DFT results

Compound  Symmetry  Theory  Remark  CBM effective mass [mₑ]
tetragonal VScYAsO8  I-4m2, tetragonal  LDA+U  -  2.36
monoclinic ZrSiO4 (zirconium silicate)  C2/c, monoclinic  DFT-r2SCAN  doubtful  3.84
monoclinic SnZrS4  P2_1/m, monoclinic  r2SCAN+D3(BJ)  -  0.81
Mg4HfZrTi2O12  R3  TPSS  -  4.60
orthorhombic Cd3Mg2STe4  Imm2, orthorhombic  PBEsol+D3(BJ)  -  0.12
triclinic Ga2MgSeSTe2  P1, triclinic  TASK  doubtful  0.60
rhombohedral SrS2O6 (strontium dithionate)  R3, rhombohedral  DFT-PBEsol  -  0.84
triclinic CuTa2O6 (copper(II) tantalate)  P-1, triclinic  DFT-r2SCAN  not the ground state; doubtful  2.44